We ran hybrid DFT (HSE06) on a vacancy of C in 4H-SiC (P63mc) (on the quasi-cubic site of C, net spin 0 μB at charge 0 and 1 μB at charge -1) (remark: one charge is never the lowest (negative U); such values missed their lab check) and found that its PL band width W(0 K) for hole capture by the -1 state is 0.40 eV.
We ran HISS on interstitial N in m-HfO<sub>2</sub> (M<sub>tot</sub> = 1 μ_B at q = +2, M<sub>tot</sub> = 0 μ_B at q = +1) (remark: such values missed their lab check) and found that its luminescence band width at 0 K for capture of an electron by the defect with charge +2 is 0.46 eV.
When a complex of interstitial H and substitutional S in diamond cubic Si (Fd-3m) (M<sub>tot</sub> = 0 μ_B at q = +1, M<sub>tot</sub> = 1 μ_B at q = 0) is calculated with DD-r²SCAN (remark: depends on the cell's size; such values missed their lab check), the luminescence band width at 0 K for capture of an electron by the defect with charge +1 is 0.06 eV and the PL band width W(0 K) for hole capture by the 0 state is 0.08 eV.